Computed values

compound; space group; system; functional; result
ZnGaON; Pmc21; -; HSE06; calculated minimum direct energy gap 1.82 eV
LaGe (lanthanum monogermanide); Cmcm; (010) facet; r²SCAN; surface energy σ 0.72 J m⁻²
Ag2CuCoO4; P2/m; spin-restricted; r²SCAN; cell volume per atom 11.4 A^3/atom
PbSc4Se3; I4/mmm; -; r²SCAN; magnetic moment 0.00 Bohr magnetons per atom